Computed values

Crystal; Symmetry; Case; Method; Volume [Å³ per atom]
rhombohedral In5NP2As2; R3m, no. 160; -; DFT-r2SCAN; 25
Al4SbAs3; P-43m; +1.5% biaxial strain in the (001) plane; PET-MAD-S 1.6 (machine-learned potential); 25
hexagonal ordered Ge1.5Si1.5N4; P-6, no. 174; +0.5% biaxial strain parallel to (0001); optB88-vdW; 12
cubic ordered Zn0.5Cd0.5Ga2O4; F-43m, no. 216; -; DFT-PBEsol; 11